First-principles data

Calculations on actinium zinc chromium oxide (Ac₂ZnCrO₆) (P4/mmm) with r2SCAN+U yield an average Bader volume of Zn of 7.8 Å3, an average Bader volume of Cr of 6.5 Å3, an average Bader volume of Ac of 19.9 Å3 and an average Bader volume of O of 11.6 Å3.

Calculations on CLiNaO₃ (P6̄) with r2SCAN yield a convex hull distance ΔE_hull of 0.0 meV atom⁻¹, a cohesion energy of 5.08 eV atom⁻¹ and a ρ of 2.31 g cm⁻³.

With r2SCAN, we obtain for Ba₇Cl₂O₁₅Ru₄ (R3̄m) a 400–700 nm absorption cross section per volume of a sphere in water in the small-particle limit of 4.1 μm²/μm³ and a 700–1350 nm absorption cross section per volume of a sphere in water in the small-particle limit of 5.0 μm²/μm³.

Calculations on cesium calcium plutonium chloride (Cs₄Ca₃PuCl₁₂) (Im3̄m) with r2SCAN+rVV10 yield a density-of-states mass of conduction electrons of 1.7 m0, an effective conduction band density of states (300 K) of 5.7e+19 cm⁻³, a splitting between the lowest CB and the next like-spin CB of 0.00 eV, an exchange splitting between the conduction band minima of the two spin channels of 0.13 eV, a m*_DOS,h of 13 m0 and an effective valence band density of states (300 K) of 1.2e+21 cm⁻³.